First-principles data

[In(CN)(H2O)5]2+ cation in aqueous media, octahedral, singlet, ligand bound by 1 C; ligand, in any protonation state: cyanide; B3LYP-D4/C-PCM with 12 explicit outer waters; average In–C bond distance to the ligand: 2.218 Å; mean In–O(water) bond distance: 2.225 Å; number of solute–outer water hydrogen bonds with the solute as donor: 9; H-bond count with outer waters (solute as acceptor): 2